{"compound": "HSeTl", "space_group": "I4mm", "method": "GLLB-SC", "harmonic mean of the directional hole effective masses [m0]": 0.453}
{"compound": "AgCuSn", "space_group": "Cc", "method": "SG4", "remark": "doubtful: it includes the strain energy of another functional's geometry", "formation energy from the elements [eV/atom]": 0.0}
{"compound": "ordered Ga0.2Al0.8N", "space_group": "Immm", "system": "under 3 GPa", "method": "GW (G₀W₀@r²SCAN)", "calculated Eg^dir [eV]": 5.314}
{"compound": "NbP2Y", "space_group": "R-3m", "system": "lattice parameters set to YHfP2 values", "method": "HSE06", "calculated band gap Eg [eV]": 0.0}
{"compound": "At3Lu", "space_group": "Cmcm", "method": "r²SCAN+D3(BJ)", "remark": "without LO-TO splitting", "ω_max(Γ) [1/cm]": 133}
{"compound": "ZnAs", "space_group": "Pbca", "method": "r²SCAN", "longest As–neighbour distance in the first coordination sphere [Å]": 2.658}
{"compound": "Ba2Co2RhAuB4", "space_group": "C222", "method": "PET-OMat-S (machine-learned potential)", "compression modulus [GPa]": 88}
{"compound": "Al3NbRh2", "space_group": "P4/mmm", "system": "(001) plane strained biaxially by +1%", "method": "PET-OMat-S (machine-learned potential)", "strain-induced change in total energy [meV/atom]": 2.165, "mean in-plane normal stress in the tension-positive convention [GPa]": 2.353}